Task: estimate the r2SCAN+rVV10 result for a surface N atom (bonded to 3 Si; 2.0 Å below the adsorbate-free surface's top heavy atom) beside reacted acetylacetone (enol) (split into C5H7O2 (on Si) and H (on N)) on bare β-Si3N4(10-10) (coverage 0.76 per nm²) (remark: other products may be lower).
Answer: shortest N–Si bond 1.73 Å and longest N–Si bond length 1.74 Å